* oxygen interstitial (O_i) in amorphous InGaZnO<sub>4</sub>, site forming a peroxide in charge state 0, one O bonded to Ga (1.88 Å) and Zn (2.07 Å), the other to two Zn (2.00 and 2.22 Å): HSE06 (remark: a learned potential made the glass; not checked against measurements, and a related check on crystals missed; a single hole may be bound too weakly; one site in one model) transition level ε(0/-1) measured down from the CBM 0.61 eV, transition level ε(0/-1) measured from the VBM 1.97 eV
* amorphous indium zinc oxide (1:2 In:Zn) with one O replaced by N, 4-fold O site, pre-defect In–O distances 2.11/2.13/2.26/2.32 Å: HISS (remark: a learned potential made the glass; not checked against measurements, and a related check on crystals missed; a single hole may be bound too weakly; one site in one model) transition level ε(0/-1) measured down from the CBM 1.67 eV, transition level ε(0/-1) measured from the VBM 1.27 eV